Simulation summary

According to r2SCAN+rVV10, the reaction CH3* → CH3(g) (desorption of a radical) at a surface Ga atom on otherwise clean GaAs(111)A-2×2 (nothing adsorbed on one neighboring As, simulation cell of 1.66 nm²) (remark: not checked against measurements) has an E_des of 1.50 eV.
According to RPBE//r2SCAN+rVV10, the reaction H* → H(g) (desorption of a radical) at a surface Si atom on H-covered 3C-SiC(001)-2×1 (1.52 nm² cell) (remark: not checked against measurements) has an E_des of 3.54 eV.
According to r2SCAN+rVV10, the reaction C2H5* → C2H5(g) (desorption of a radical) at a surface N atom on otherwise H-covered GaN(000-1) (H on three top atoms in four, a neighbouring N bears H, 1.05 nm² cell) (remark: not checked against measurements) has an E_des of 3.58 eV.
According to RPBE//r2SCAN+rVV10, the reaction Cl* → Cl(g) (desorption of a radical) at a surface As atom on otherwise pristine GaAs(001)-(2×4)β2 (a neighbouring As bears nothing, the dimer is a top one, 2.55 nm² cell) (remark: not checked against measurements) has an E_des of 1.59 eV.
At the rev-vdW-DF2//r2SCAN+rVV10 level, the reaction H* → H(g) (desorption of a radical) at a surface In atom on InP (110) surface, otherwise clean (nothing adsorbed on one neighboring P, simulation cell of 1.47 nm²) (remark: not checked against measurements) shows an E_des of 1.40 eV.
According to rev-vdW-DF2//r2SCAN+rVV10, the reaction Cl* → Cl(g) (desorption of a radical) at a surface Al atom on N-adatom-decorated AlN(0001)-(2×2) covered with H apart from the reacting site (1.00 nm² slab cell) (remark: not checked against measurements) has an E_des of 5.50 eV.
At the RPBE//r2SCAN+rVV10 level, the reaction Ga(CH3)2* → GaCH3* + CH3(g) (desorption of a radical) at a surface As atom on AlAs (110) surface, otherwise clean (1.36 nm² slab cell) (remark: not checked against measurements; includes a rearrangement of the surface) shows an E_des of 2.06 eV.
According to HSE06-D3(BJ)//r2SCAN+rVV10, the reaction H* → H(g) (desorption of a radical) at a surface P atom on H-covered GaP(001)-2×2 (one H on each dimer, 1.18 nm² cell) (remark: not checked against measurements) has an E_des of 3.47 eV.
According to HSE06-D3(BJ)//r2SCAN+rVV10, the reaction Cl* → Cl(g) (desorption of a radical) at a surface Si atom on otherwise H-terminated 4H-SiC(112̄0) (next to an H-covered C atom, in-plane cell area 1.07 nm²) (remark: not checked against measurements) has an E_des of 4.95 eV.